Calculated properties

Within harmonic transition-state theory on RPBE//rev-vdW-DF2, *CH2CH2OH + *O → *CHCH2OH + *OH on Ru(0001) is found to have a log10 of the site-normalized forward rate constant in s⁻¹ at unit coverages, 200 °C of -0.6, a log10 of the site-normalized forward rate constant in s⁻¹ at unit coverages, 300 °C of 1.8, a log10 of the site-normalized forward rate constant in s⁻¹ at unit coverages, 400 °C of 3.5 and a log10 of the site-normalized backward rate constant in s⁻¹ at unit coverages, 300 °C of 5.0.
Within harmonic transition-state theory on r2SCAN+rVV10//rev-vdW-DF2, the splitting of surface-bound SiO into adsorbed oxygen and silicon atoms on Mo(321) (remark: the same calculation in rev-vdW-DF2 missed its lab check on barriers; the barrier may be too low, as DFT didn't follow the whole path) is found to have a log10(k_f/s⁻¹) at 200 °C of 7.6, a log10(k_f/s⁻¹) at 300 °C of 8.6, a log10(k_f/s⁻¹) at 400 °C of 9.2, a log10 of the site-normalized backward rate constant in s⁻¹ at unit coverages, 300 °C of 4.2 and a log10 of the reactive uptake coefficient per gas-surface collision at T = 300 °C of 0.0.